Crystal  Space group  Method  Result
ScMoO4Cl  C2/m, monoclinic  hybrid DFT (HSE06)  calculated band gap 4.51 eV
TiPt2Zn2  C2/m, monoclinic  DFT (r2SCAN)  resistivity times mean free path along worst axis 25.6 ×10⁻¹⁶ Ω m²